Computed values

Formula	Space group	Case	Method	Result
YCoSn	Pnma	-	r2SCAN	magnetisation 0.00 T; size of the spin polarisation at Fermi level 0.00 %; lead of parallel spins over the best other order -55 meV per magnetic atom
Co6Ni9Ga	P-6m2	-	r2SCAN	shear modulus 82 GPa; Young's modulus 218 GPa
rock-salt dysprosium monoantimonide	-	-	r2SCAN+rVV10	energy of formation -1.39 eV/atom
distrontium nitride	R-3m	(10-14) surface	r2SCAN	work function 2.32 eV